{"compound": "Ba6 P3 Sb1", "space_group": "P21/m", "method": "r²SCAN+rVV10", "elastic stiffness constant C44 [GPa]": 13.5, "elastic stiffness constant C55 [GPa]": 9.8, "elastic stiffness constant C66 [GPa]": 11.1, "elastic stiffness constant C15 [GPa]": 1.0, "elastic stiffness constant C25 [GPa]": -0.7, "elastic stiffness constant C35 [GPa]": -4.8}
{"compound": "Fe1 Mg2 Sc2", "space_group": "I4/mmm", "method": "r²SCAN", "perceptual lightness L*": 82, "a* (CIELAB colour)": 1, "yellowness (b*)": 3, "chroma C*": 3}
{"compound": "La1 Pd2 Zn10", "space_group": "Fmmm", "method": "r²SCAN", "E_form [eV per atom]": -0.31}
{"compound": "Ti2GaAl2", "space_group": "P4/m", "method": "r²SCAN", "perceptual lightness L*": 76, "a* (CIELAB colour)": 0.00, "yellowness (b*)": 2, "chroma C*": 2}
{"compound": "NbRhP2", "space_group": "Pnma", "method": "r²SCAN", "Nb 4d PDOS at E_F (states/eV/Nb atom)": 0.58, "Rh 4d PDOS at E_F (states/eV/Rh atom)": 0.42, "P 3p PDOS at E_F (states/eV/P atom)": 0.18}
{"compound": "Ba2 Pd1 S6 U1", "space_group": "C2/m", "method": "r²SCAN+rVV10 shifted to the HSE06 gap", "calculated absorption onset relative to the band gap [eV]": 0.34, "photon energy at which the direct absorption coefficient reaches 10 μm⁻¹ [eV]": 1.85, "direct optical absorption coefficient α at λ = 589 nm [per μm]": 20, "ideal solar conversion efficiency of a 0.5 micron thick PV cell without phonon-assisted absorption [%]": 23.1}
{"compound": "DyNiGa4", "space_group": "Cmcm", "method": "r²SCAN", "4p-projected electron count per Ga site in the occupied bands": 2.1, "DOS-weighted average of E − E_F over occupied Ga 4p states [eV]": -3.81}
{"compound": "dihafnium nitride (Hf2N)", "space_group": "Pnnm", "method": "r²SCAN", "bare Drude plasma energy [eV]": 4.00, "minimum Drude plasma frequency over polarization directions [eV]": 3.31, "α_s (opaque sample) [%]": 50, "visible light transmittance of a 10 nm film [%]": 37, "mean imaginary part of the interband dielectric function from 800 to 2500 nm": 22}
{"compound": "K2Pb3(CO3)3F2", "space_group": "P63/mmc", "method": "r²SCAN+rVV10", "elastic stiffness constant C11 [GPa]": 108, "elastic stiffness constant C12 [GPa]": 59.6, "elastic stiffness constant C13 [GPa]": 25.3, "elastic stiffness constant C33 [GPa]": 80.5, "elastic stiffness constant C44 [GPa]": 15.4}
{"compound": "Ca1 Pd4 Sn3 Sr2", "space_group": "P-4m2", "system": "Mössbauer signal from 119Sn nuclei", "method": "r²SCAN", "mean isomer shift δ with respect to CaSnO3 or SnO2 [mm/s]": 1.79}
{"compound": "Co1 Rh1 Sn2 Ta2", "space_group": "Pm", "method": "r²SCAN", "mean atoms-in-molecules (AIM) basin volume for Ta [Å3]": 16.0, "mean atoms-in-molecules (AIM) basin volume for Co [Å3]": 15.8, "mean atoms-in-molecules (AIM) basin volume for Rh [Å3]": 21.0, "mean atoms-in-molecules (AIM) basin volume for Sn [Å3]": 20.7}
{"compound": "Ir2 N1 W3", "space_group": "P4132", "method": "r²SCAN", "real permittivity ε′ at 633 nm": 9.2, "ε″(633 nm)": 36}
{"compound": "Ga2 V6 Zn1", "space_group": "P-1", "method": "r²SCAN", "compression modulus [GPa]": 120}
{"compound": "Nb2 Si1", "space_group": "P-62m", "method": "r²SCAN", "remark": "metallic, and in good metals electrons carry most of the heat", "B/G": 2.81, "longitudinal sound velocity v_L [km s⁻¹]": 6.31, "transverse speed of sound [km s⁻¹]": 3.10, "v_m [km s⁻¹]": 3.48, "Debye characteristic temperature [K]": 407, "κ_min [W/(m·K)]": 1.1}
{"compound": "Ba2 Br1 C1 Cl1 N2", "space_group": "Cm", "method": "r²SCAN+rVV10", "mean atoms-in-molecules (AIM) basin volume for Ba [Å3]": 26.6, "mean atoms-in-molecules (AIM) basin volume for C [Å3]": 7.3, "mean atoms-in-molecules (AIM) basin volume for N [Å3]": 19.2, "mean atoms-in-molecules (AIM) basin volume for Br [Å3]": 39.2, "mean atoms-in-molecules (AIM) basin volume for Cl [Å3]": 35.2}
{"compound": "Br4 Cs1 K3", "space_group": "Cmmm", "method": "r²SCAN+rVV10", "EFG V_zz (Cs) [×10²¹ V/m²]": 2.49, "η of the EFG at Cs": 0.79, "absolute value of eQV_zz/h at the cesium nucleus [MHz]": 0.207, "highest ν_NQR(Cs) [MHz]": 0.041}